Calculated properties

- orthorhombic BaNi₂P₄ (Immm): DFT-r2SCAN interband contribution to ε_2 at 0.5 eV 36, interband contribution to ε_2 at 0.75 eV 19, interband contribution to ε_2 at 1 eV 11, interband contribution to ε_2 at 1.25 eV 12, interband contribution to ε_2 at 1.5 eV 14, interband contribution to ε_2 at 2 eV 12
- rhombohedral BaAuGa₂ (R3̄m): DFT-r2SCAN interband contribution to ε_2 at 3 eV 8.5, interband contribution to ε_2 at 5 eV 7.2
- tetragonal Ru₂NbAl (P4/mmm): DFT-r2SCAN interband contribution to ε_2 at 3 eV 30, interband contribution to ε_2 at 5 eV 12
- tetragonal Nb₅ZnB₂ (I4/mcm): DFT-r2SCAN interband contribution to ε_2 at 3 eV 19, interband contribution to ε_2 at 5 eV 12
- orthorhombic Mg₂PdCuGe₂ (Ibam): DFT-r2SCAN interband contribution to ε_2 at 0.5 eV 65, interband contribution to ε_2 at 0.75 eV 40, interband contribution to ε_2 at 1 eV 27, interband contribution to ε_2 at 1.25 eV 20, interband contribution to ε_2 at 1.5 eV 16, interband contribution to ε_2 at 2 eV 6.9
- tetragonal Sr₂RhCu₃Sn₄ (P4̄m2): DFT-r2SCAN interband contribution to ε_2 at 0.5 eV 52, interband contribution to ε_2 at 0.75 eV 52, interband contribution to ε_2 at 1 eV 27, interband contribution to ε_2 at 1.25 eV 35, interband contribution to ε_2 at 1.5 eV 19, interband contribution to ε_2 at 2 eV 9.8
- orthorhombic BaCa₂Zn₄ (Immm): DFT-r2SCAN interband contribution to ε_2 at 0.5 eV 82, interband contribution to ε_2 at 0.75 eV 50, interband contribution to ε_2 at 1 eV 27, interband contribution to ε_2 at 1.25 eV 20, interband contribution to ε_2 at 1.5 eV 15, interband contribution to ε_2 at 2 eV 9.0
- monoclinic Cu₃GeSeS₃ (Cm): DFT-r2SCAN interband contribution to ε_2 at 0.5 eV 20, interband contribution to ε_2 at 0.75 eV 5.6, interband contribution to ε_2 at 1 eV 2.8, interband contribution to ε_2 at 1.25 eV 1.3, interband contribution to ε_2 at 1.5 eV 0.92, interband contribution to ε_2 at 2 eV 3.3
- tetragonal KRu₂P₂ (I4/mmm): DFT-r2SCAN interband contribution to ε_2 at 0.5 eV 2.0, interband contribution to ε_2 at 0.75 eV 4.8, interband contribution to ε_2 at 1 eV 7.5, interband contribution to ε_2 at 1.25 eV 10, interband contribution to ε_2 at 1.5 eV 9.4, interband contribution to ε_2 at 2 eV 7.3
- Y3Ru3Al (Cmcm): DFT-r2SCAN interband contribution to ε_2 at 0.5 eV 48, interband contribution to ε_2 at 0.75 eV 40, interband contribution to ε_2 at 1 eV 43, interband contribution to ε_2 at 1.25 eV 40, interband contribution to ε_2 at 1.5 eV 32, interband contribution to ε_2 at 2 eV 22
- tetragonal Hf₂ZrIr (P4/mmm): DFT-r2SCAN interband contribution to ε_2 at 3 eV 13, interband contribution to ε_2 at 5 eV 13
- rhombohedral Li₈Hg₂In (R3̄m): DFT-r2SCAN interband contribution to ε_2 at 0.5 eV 90, interband contribution to ε_2 at 0.75 eV 40, interband contribution to ε_2 at 1 eV 23, interband contribution to ε_2 at 1.25 eV 12, interband contribution to ε_2 at 1.5 eV 6.6, interband contribution to ε_2 at 2 eV 3.1
- tetragonal La₂ScPd₂ (P4/mbm): DFT-r2SCAN interband contribution to ε_2 at 3 eV 10, interband contribution to ε_2 at 5 eV 5.6
- Sb (Im-3m): r2SCAN+rVV10 interband contribution to ε_2 at 0.5 eV 13, interband contribution to ε_2 at 0.75 eV 16, interband contribution to ε_2 at 1 eV 19, interband contribution to ε_2 at 1.25 eV 25, interband contribution to ε_2 at 1.5 eV 38, interband contribution to ε_2 at 2 eV 26
- Ba3Cu2Sn7 (Cmmm): DFT-r2SCAN interband contribution to ε_2 at 3 eV 12, interband contribution to ε_2 at 5 eV 4.7
- hexagonal BaAu₂ (P6/mmm): DFT-r2SCAN interband contribution to ε_2 at 0.5 eV 25, interband contribution to ε_2 at 0.75 eV 16, interband contribution to ε_2 at 1 eV 6.4, interband contribution to ε_2 at 1.25 eV 7.0, interband contribution to ε_2 at 1.5 eV 9.0, interband contribution to ε_2 at 2 eV 16
- orthorhombic Y₃Ni₃Zn₈ (Immm): DFT-r2SCAN interband contribution to ε_2 at 3 eV 9.4, interband contribution to ε_2 at 5 eV 6.2
- orthorhombic Cs₂MgInSb₂ (Ibam): r2SCAN+rVV10 interband contribution to ε_2 at 3 eV 8.9, interband contribution to ε_2 at 5 eV 6.0
- Bi3Te (Pmmn): r2SCAN+rVV10 interband contribution to ε_2 at 0.5 eV 35, interband contribution to ε_2 at 0.75 eV 41, interband contribution to ε_2 at 1 eV 33, interband contribution to ε_2 at 1.25 eV 25, interband contribution to ε_2 at 1.5 eV 16, interband contribution to ε_2 at 2 eV 6.4
- NiCu6Zn5 (Immm): DFT-r2SCAN interband contribution to ε_2 at 0.5 eV 94, interband contribution to ε_2 at 0.75 eV 41, interband contribution to ε_2 at 1 eV 22, interband contribution to ε_2 at 1.25 eV 14, interband contribution to ε_2 at 1.5 eV 15, interband contribution to ε_2 at 2 eV 8.9
- tetragonal Ca₂Rh₃CuAs₄ (P4̄m2): DFT-r2SCAN interband contribution to ε_2 at 0.5 eV 72, interband contribution to ε_2 at 0.75 eV 42, interband contribution to ε_2 at 1 eV 27, interband contribution to ε_2 at 1.25 eV 20, interband contribution to ε_2 at 1.5 eV 17, interband contribution to ε_2 at 2 eV 8.4
- rhombohedral Y₃ThRu₄ (R3̄m): DFT-r2SCAN interband contribution to ε_2 at 3 eV 14, interband contribution to ε_2 at 5 eV 11
- Sr2Pd3Zn (P63/mmc): DFT-r2SCAN interband contribution to ε_2 at 0.5 eV 46, interband contribution to ε_2 at 0.75 eV 56, interband contribution to ε_2 at 1 eV 34, interband contribution to ε_2 at 1.25 eV 19, interband contribution to ε_2 at 1.5 eV 18, interband contribution to ε_2 at 2 eV 15
- monoclinic Zr₂Se (C2/m): DFT-r2SCAN interband contribution to ε_2 at 0.5 eV 52, interband contribution to ε_2 at 0.75 eV 29, interband contribution to ε_2 at 1 eV 27, interband contribution to ε_2 at 1.25 eV 22, interband contribution to ε_2 at 1.5 eV 18, interband contribution to ε_2 at 2 eV 15